Computed values

r2SCAN run on Ca3Au8In [R3m] finished: calculated E_gap with SO coupling = 0.00 eV
r2SCAN run on monoclinic KCm(NH2)4 [C2/c] finished: calculated E_gap with SO coupling = 2.41 eV
r2SCAN run on trigonal La2RhPd3Sn2 [P3m1] finished: calculated E_gap with SO coupling = 0.00 eV
r2SCAN run on tetragonal Fe2Am2O3Se2 [I4/mmm] finished: calculated E_gap with SO coupling = 0.00 eV